Pb₆SeTe₅ [C2/m], (100) biaxial strain, ε = -1.2% / GGA-PBE / effective mass of electrons 0.13 m_0